First-principles data

## 4H-SiC (space group P63mc), Pb on C's site, on the 2b site with 4 Si neighbours at a mean 1.88 Å
r2SCAN results
distance from the Pb atom to its nearest neighbour, Si (charge +1): 2.32 Å
displacement of the Pb atom from the lattice site (charge +1): 0.05 Å
distance from the Pb atom to its nearest neighbour, Si (charge 0): 2.31 Å
displacement of the Pb atom from the lattice site (charge 0): 0.02 Å

## GeSi₃ (space group P-4m2, tetragonal), lead on the silicon site (Pb(Si)), ordered alloy, Wyckoff position 2g with 2 Si and 2 Ge neighbors at an average distance of 2.38 Å
DD-RSH-CAM results
distance from the Pb atom to its nearest neighbour, Si (charge 0): 2.58 Å
displacement of the Pb atom from the lattice site (charge 0): 0.02 Å